Calculated properties

compound; space group; case; method; D(E) averaged from about 0.4 eV below to about 0.4 eV above E_F [states/eV per atom]
Pb2Si6C5Ge3; P3m1, No. 156; -; GFN1-xTB (tight binding); 0.261
WSnSe4; Pmn21, No. 31; lattice fixed to that of WSnS4; DFT-LDA; 0.468